cubic W3Pb (Pm-3n, #223) / GGA-PBEsol / theoretical bandgap energy: 0.00 eV
orthorhombic Ba4TiRuO8 (Cmmm, #65) / HSE06 hybrid DFT / theoretical bandgap energy: 1.72 eV
trigonal ordered Sn0.5Si0.5O2 (P312, #149), P312 ordering, 88% unlike pairs / r2SCAN meta-GGA / theoretical bandgap energy: 3.67 eV
cubic Ba2LaCoO6 (Fm-3m, #225), (001) in-plane biaxial strain of -1% / r2SCAN meta-GGA / theoretical bandgap energy: 0.00 eV
tetragonal LaPtPb2Si (I4mm, #107), ε_[110] = -1.2%, uniaxial / r2SCAN meta-GGA / theoretical bandgap energy: 0.00 eV
monoclinic PbGe5 (P21/m, #11) / r2SCAN meta-GGA / theoretical bandgap energy: 0.00 eV
monoclinic Sr2HfAsO6 (P21/c, #14) / GGA-PBEsol / theoretical bandgap energy: 0.00 eV
orthorhombic ordered Ir2Si0.5Ge0.5 (Pmn21, #31), +5.4% shear, axes [100] and [001] / r²SCAN+SOC / theoretical bandgap energy: 0.00 eV
Ta (Fd-3m) / LAK / theoretical bandgap energy: 0.00 eV; vs experimental value: Ta (phase not stated): band gap 0 eV (a metal, no gap)
tetragonal CoIr5Si3 (I-4m2, #119) / GGA-PBEsol / theoretical bandgap energy: 0.00 eV
W4Te7S (Pm), -1.5% biaxial strain in the (001) plane / HSE06+D3(BJ) / theoretical bandgap energy: 0.00 eV
orthorhombic W3VS6Te2 (Imm2, #44) / r2SCAN meta-GGA / theoretical bandgap energy: 0.00 eV
hexagonal zinc sulphide (ZnS) (P63mc, #186), ε_[11-20] = +2.4%, uniaxial / vdW-DF2 / theoretical bandgap energy: 1.94 eV; vs experimental value: unstrained ZnS (β, F-43m): band gap 3.54 eV (300 K)
triclinic C14H12Br4 (P-1, #2), at p = 1 GPa / PBEsol0 / theoretical bandgap energy: 3.91 eV
rhombohedral PtIn2GeO6 (R3, #146) / r²SCAN+D3(BJ) / theoretical bandgap energy: 0.00 eV
SrCu2GeS4 (P3221) / HSE06 hybrid DFT / theoretical bandgap energy: 2.57 eV; vs experimental value: SrCu2GeS4 (trigonal): band gap 2.8 eV